crystal & case & functional & remark & change in the interfacial barrier E$_{C}$ − E$_{F}$ on ferroelectric switching (P away from minus toward the electrode) [eV] \\
\hline
shorted FeCAP made of (001)-oriented Pca21 HfO$_{2}$ and (0001)-oriented, boron-terminated ZrB$_{2}$ electrodes & single-domain slab with 8 cation planes, ZrB$_{2}$ in the AlB$_{2}$ structure strained to fit it, atomically abrupt interfaces, polarization measured from the cubic fluorite structure & RPBE on r2SCAN+rVV10 geometries & the same calculation in r2SCAN+rVV10 missed its lab check; includes any change in the interface's bonding & -1.11 \\